r2SCAN+rVV10 gives Hg3SnSe2F6 (P-3m1) an enthalpy of formation of -1.69 eV atom⁻¹.
r2SCAN predicts that MnAg7O2 (R-3m) has an enthalpy of formation of -0.57 eV atom⁻¹.
r2SCAN+rVV10 predicts that LiLaOTe (P4/nmm) has an enthalpy of formation of -2.53 eV atom⁻¹.
r2SCAN+rVV10 predicts that KPd2Br5 (Fdd2) has an enthalpy of formation of -0.76 eV atom⁻¹.
r2SCAN+rVV10 gives ThCl2F2 (I4/m) an enthalpy of formation of -3.51 eV atom⁻¹.
r2SCAN+rVV10 predicts that Rb4Mn3Cl4F8 (I4/mmm) has an enthalpy of formation of -2.52 eV atom⁻¹.
r2SCAN predicts that Ba3Yb2O5Te (P4/mmm) has an enthalpy of formation of -3.00 eV atom⁻¹.
optB86b-vdW gives WSb2O6 (Fmm2) an enthalpy of formation of -1.82 eV atom⁻¹.
r2SCAN predicts that NbO-type MoN has an enthalpy of formation of -0.44 eV atom⁻¹. When MoN (phase not stated) is measured, the formation enthalpy is -0.363 eV/atom.
r2SCAN+D4 predicts that (H3O)Cl2 (C2/m) has an enthalpy of formation of -0.81 eV atom⁻¹.
r2SCAN+rVV10 predicts that InCl (Cmcm) has an enthalpy of formation of -1.00 eV atom⁻¹. Experiment gives InCl (P213) a formation enthalpy of -44.5 kcal/mol (298 K).
r2SCAN gives EuAgBi (Pnma) an enthalpy of formation of -0.69 eV atom⁻¹.
HSEsol predicts that CsBa3GeCl3 (Pm-3m) has an enthalpy of formation of -1.78 eV atom⁻¹.
PBE predicts that Mg3In2Te6 (C2) has an enthalpy of formation of -0.62 eV atom⁻¹.
r2SCAN+U+rVV10 gives MnPoBr6 (R3) an enthalpy of formation of -0.81 eV atom⁻¹.
r2SCAN+U gives Sr2NiRuO6 (I4/m) an enthalpy of formation of -2.08 eV atom⁻¹.
r2SCAN gives U2RuIr5 (P4/mmm) an enthalpy of formation of -0.65 eV atom⁻¹.
r2SCAN gives Li3Bi (R-3m) an enthalpy of formation of -0.56 eV atom⁻¹. In the lab, Li3Bi (Fm-3m) shows a formation enthalpy of -234 kJ/mol.
r2SCAN gives LiMg7Si3P (R3m) an enthalpy of formation of -0.34 eV atom⁻¹.
r2SCAN predicts that LiGdCu2Sb2 (P-3m1) has an enthalpy of formation of -0.62 eV atom⁻¹.
r2SCAN+rVV10 gives delafossite SmCuO2 an enthalpy of formation of -2.52 eV atom⁻¹.
r2SCAN gives Li6MgMoO6F2 (Immm) an enthalpy of formation of -2.57 eV atom⁻¹.
PBE predicts that MoMn3B4 (Pm) has an enthalpy of formation of -0.45 eV atom⁻¹.
PBE gives PtBe3 (Pm-3n) an enthalpy of formation of -0.39 eV atom⁻¹.
PBE predicts that TaNb2S6 (P-31m) has an enthalpy of formation of -1.04 eV atom⁻¹.
r2SCAN predicts that AgLuF4 (I4/mcm) has an enthalpy of formation of -3.29 eV atom⁻¹.
PBE gives Lu3S4 (Pm-3m) an enthalpy of formation of -1.90 eV atom⁻¹.
r2SCAN+rVV10 predicts that K2NaScBi2 (Ibam) has an enthalpy of formation of -0.70 eV atom⁻¹.
r2SCAN+rVV10 predicts that Ag2BaSiSe4 (I-42m) has an enthalpy of formation of -0.92 eV atom⁻¹.
r2SCAN gives Ta2V3CoOs2 (Pm) an enthalpy of formation of -0.23 eV atom⁻¹.
PBE gives Mo6OsAs (Pm-3) an enthalpy of formation of -0.02 eV atom⁻¹.
r2SCAN gives Cs4Au3F13 (I-4m2) an enthalpy of formation of -2.01 eV atom⁻¹.